DFT results

We ran DFT-r2SCAN on Ga₂InHf in P4/mmm and found that its magnetic moment per atom is 0.00 μB/atom.

We ran DFT-r2SCAN on Cu₃AsO₄ in I4̄2m and found that its formation energy is -0.72 eV/atom.

We ran DFT-r2SCAN on Fe₂CuS₄ in R3m and found that its mean atomic volume is 15.6 A^3/atom.

When ZrTiO4 in P2/c is calculated with DFT-r2SCAN, the calculated density is 4.37 g/cm³, the energy relative to the most stable decomposition products is 50 meV/atom and the cohesive energy (E_coh) is 7.11 eV/atom. In experiments on ZrTiO4 (orthorhombic, Pbcn), the density is 5.15 g/cm³ (theoretical density from unit cell).

We ran AFQMC on cohesion (against r2SCAN) on Ag2MgSnS4 in P-42m and found that its ΔE_coh (AFQMC − DFT) is 0.05 eV/atom.

When Cr₂Ca₂SrO₇ in Cmcm is calculated with r2SCAN+U, the calculated density is 4.60 g/cm³ and the energy relative to the most stable decomposition products is 37 meV/atom.

We ran DFT-r2SCAN on Ti2Pd2In in P4/mbm (remark: the magnetic order is undecided) and found that its largest atomic magnetic moment is 0.05 μB, its μ_0M is 0.02 T, its absolute value of the spin polarization at E_F is 19 % and its lowest energy among non-FM spin configurations, referenced to FM is 0.0 meV per magnetic atom.

When MoAu₄Te₄ in P6₃/mmc is calculated with r2SCAN+rVV10, the magnetic moment per atom is 0.00 μB/atom.

When OsTc₅Re₃Ge in Pmn2₁ is calculated with DFT-r2SCAN, the shear modulus is 127 GPa and the Young's modulus (Y) is 339 GPa.

When a (201̄)-oriented Th₂LaSb₃Te surface in Cc is calculated with r2SCAN+rVV10 (remark: may be polar), the specific surface energy is 1.02 J/m².

We ran the learned potential PET-OMATPES, at its own relaxed structure and not DFT's on NiYLaTe₃ in Cmcm and found that its V_0 (MLIP-relaxed structure) is 27.72 A^3/atom, its formation energy from a machine learning potential at its own optimized geometries is -1.399 eV/atom and its formation energy with respect to competing phases, with relaxations and energies from the same ML interatomic potential is 113 meV/atom.

We ran DFT-r2SCAN on RuGaO₄ in I4̄m2 and found that its formation energy is -1.38 eV/atom.

When Fe₆Mn₃Ni₁₄Si₇O₄₀ in Cm is calculated with DFT-r2SCAN, the shear modulus is 86 GPa and the Young's modulus (Y) is 227 GPa.

When Ni₂Sc₅Sb in I4/mcm (spin-paired calculation) is calculated with DFT-r2SCAN, the calculated density is 4.86 g/cm³, the cohesive energy (E_coh) is 4.55 eV/atom and the electronic DOS g(E_F) is 0.886 per eV per atom.

We ran r2SCAN+rVV10 on a (120)-oriented ordered Mg₀.₅Hg₀.₂₅Cd₀.₂₅Te surface in Pmn2₁ and found that its specific surface energy is 0.33 J/m².

We ran DFT-r2SCAN on a (101̄2)-oriented Ta₇LuO₁₉ surface in P6̄c2 and found that its specific surface energy is 1.25 J/m².

We ran DFT-HSE06 on sodium hydrogen fluoride in R3̄m and found that its computed lowest direct bandgap is 9.22 eV.

We ran DFT-r2SCAN on Zn₂NiBa₂P₃ in P6₃/mmc and found that its formation energy is -0.81 eV/atom.

When NiFeLa₂Si₂ in P4̄m2 is calculated with DFT-r2SCAN, the magnetic moment per atom is 0.00 μB/atom.

We ran DFT-r2SCAN on the (0001) surface of CaMgMnP2 in P3m1 and found that its specific surface energy is 0.85 J/m².

We ran DFT-r2SCAN on LiTaO2 in R3m and found that its calculated density is 9.52 g/cm³ and its cohesive energy (E_coh) is 6.36 eV/atom.

When InSc₃Se₄ in Pm is calculated with r2SCAN+rVV10, the calculated density is 4.88 g/cm³, the energy relative to the most stable decomposition products is 92 meV/atom, the cohesive energy (E_coh) is 4.90 eV/atom and the electronic DOS g(E_F) is 0.24 per eV per atom.

We ran DFT-r2SCAN on a (010)-oriented CuPtHf surface in Cmcm and found that its work function is 4.52 eV.

When Pb₂AsI in R3̄m is calculated with r2SCAN+rVV10, the mean atomic volume is 32.6 A^3/atom.

We ran DFT-r2SCAN on AlCo₃Ce₂H₆ in R3̄m (spin-paired calculation) and found that its calculated density is 6.88 g/cm³, its cohesive energy (E_coh) is 3.59 eV/atom and its electronic DOS g(E_F) is 0.673 per eV per atom.

When NiK₂O₃ in C2/c is calculated with DFT-r2SCAN, the formation energy is -1.26 eV/atom.

When Sc₃B₄C in C2/m is calculated with DFT-r2SCAN, the formation energy is -0.79 eV/atom.

We ran DFT-r2SCAN on Bi₂SnAgRb in Pnma and found that its calculated density is 6.51 g/cm³, its energy relative to the most stable decomposition products is 89 meV/atom, its cohesive energy (E_coh) is 2.42 eV/atom and its electronic DOS g(E_F) is 0.13 per eV per atom.

When Ga₁₆Co₇Cr in P4/mmm (double counting: fixed, bands: pbesol, kelvin: 600) is calculated with PBEsol+DMFT at 600 K with a fixed double counting, paramagnetic, the E_g (DMFT, paramagnetic) is 0.0 eV, the DMFT local moment m_loc on long timescales is 2.82 μB and the instantaneous local moment from dynamical mean-field theory is 3.21 μB.

When BiMn₂As in Pnma is calculated with r2SCAN with spin-orbit coupling in second variation, the μ_orb of the most magnetic atom (r2SCAN) is 0.035 μB.

We ran DFT-r2SCAN on MnCrTiC in P4/nmm and found that its mean atomic volume is 12.0 A^3/atom.

We ran AFQMC on cohesion (against r2SCAN) on AgCuAl2O4 in P-6m2 and found that its ΔE_coh (AFQMC − DFT) is -0.08 eV/atom.